DFT results

According to transition-state theory on optB88-vdW//r²SCAN+rVV10, tricarbonyl(trimethylenemethane)ruthenium adsorbed on aminated monoclinic HfO2(001), with 3.8 bridging NH2 and 3.8 bridging OH per nm² (1.06 nm² cell, gas at 10 Pa) (remark: not checked against measurements; a lower, reacted state exists; the slab has a lower form) has a log10 θ_eq of the intact molecule at 250 °C, neglecting reactions of -7.5.